- Si6Tc2Ti (space group I4/mmm): r²SCAN resistivity at 300 K 56.1 μΩ cm
- O6RbTa3 (space group P-62m): r2SCAN+rVV10 magnetic moment 0.00 μB/atom
- Ca3Cl2Cu2O4 (space group I4/mmm): r²SCAN volume 14.4 Å³/atom
- CaK4Te4Zn (space group I222): r²SCAN magnetic moment 0.00 μB/atom
- Sr2ZnO2I2 (space group C2/m): r2SCAN+rVV10 magnetic moment 0.00 μB/atom
- BaZn2P2 (space group I4/mmm): r²SCAN electronic permittivity 10.64, lowest optical vibration at Γ 66 cm⁻¹, highest vibration at Γ, with the longitudinal shift 311 cm⁻¹
- Ir2ZnAl (space group P4/mmm): r²SCAN density 14.73 g/cm³, energy above competing phases -2 meV/atom, cohesive energy 5.49 eV/atom, states at Fermi level 0.21 per eV per atom
- PbSeTh (space group P4/nmm): GGA-PBEsol resistivity at 300 K 11.3 μΩ cm
- fluorite-type H2Rh: r2SCAN+rVV10 magnetic moment 0.00 μB/atom
- NaInTe2 (space group I4/mcm): HSE06, on the structure from r2SCAN+rVV10 electronic permittivity in HSE06 8.00
- CdInLiMg (space group F-43m), wavelength: 250, thickness: 10: GGA-PBEsol least plasma energy over polarisations 7.68 eV, ratio of the second-greatest to the greatest of the three principal plasma energies 1, reflectance at 250 nm 80 %, plasmonic quality −ε1/ε2 at 250 nm 3.19, lightness L* 94, redness a* -2
- Ca3F6Li (space group R-3m): rev-vdW-DF2 volume 15.0 Å³/atom
- Li2MgSi (space group F-43m): r²SCAN density 1.71 g/cm³, energy above competing phases 18 meV/atom, cohesive energy 2.65 eV/atom
- Ba2CaH2Te2 (space group I4/mmm): r²SCAN volume 30.3 Å³/atom
- Al3PS3 (space group Pm): the Wannier-Mott model (on r2SCAN's masses and permittivity) radius of the exciton by the Wannier-Mott model 10.8 Å, binding energy of the exciton by the Wannier-Mott model 0.126 eV
- Os2SiTi (space group Fm-3m): GGA-PBE magnetic moment 0.00 μB/atom
- As2Au2CuK3 (space group C2/m): an optimally tuned hybrid (PBE-based, with a spin-orbit correction) theoretical excess of the least direct gap over the band gap, by the optimally tuned hybrid 0.00 eV
- F5K3Na2 (space group I4/mmm): r²SCAN volume 16.5 Å³/atom
- Au2InS4Sc (space group P2/m): r²SCAN theoretical least direct gap 1.56 eV
- AsF3 (space group Pna21): r²SCAN electronic permittivity 2.15, lowest optical vibration at Γ 28 cm⁻¹, highest vibration at Γ, with the longitudinal shift 709 cm⁻¹, mean frequency of the polar vibrations 112 cm⁻¹
- TiO(SO4) (space group Cmc21), window: 700 950: r2SCAN+D4 strongest Raman line between 700 and 950 cm⁻¹ 869 cm⁻¹, scattering efficiency of the strongest Raman line between 700 and 950 cm⁻¹ 10.3 10⁻⁹ per cm and steradian, scattering efficiency of all the Raman lines between 700 and 950 cm⁻¹, longitudinal ones aside 10.3 10⁻⁹ per cm and steradian, share of the strongest Raman line between 700 and 950 cm⁻¹ in the area of all above 50 cm⁻¹, longitudinal ones aside 0.0 %, highest vibration at Γ, without the longitudinal shift 1215 cm⁻¹
- InSr (space group Pm-3m): r2SCAN, for the best-conducting or the mean polarisation energy of the lowest plasmon for the best-conducting or the mean polarisation 10.00 eV
- Br12CdY4 (space group C2/m): HSE06 theoretical band gap 0.93 eV
- rutile-type F2Mn: harmonic phonons (r2SCAN+U, with PBEsol+U's Born charges) lowest optical phonon at Γ (negative if imaginary) by r2SCAN+U 51 cm⁻¹, highest phonon at Γ without the LO shift by r2SCAN+U 475 cm⁻¹, lowest phonon among the waves that double the cell (negative if imaginary) by r2SCAN+U 55 cm⁻¹, most imaginary phonon (negative, or 0 if there is none) by r2SCAN+U 0 cm⁻¹, top of the phonon spectrum by r2SCAN+U 488 cm⁻¹, mean phonon frequency by r2SCAN+U 240 cm⁻¹ [measured: highest zone-centre phonon = 476 cm⁻¹ (rutile, single crystal, 298 K, B2g, highest Raman-active mode; infrared modes not listed, Raman scattering)]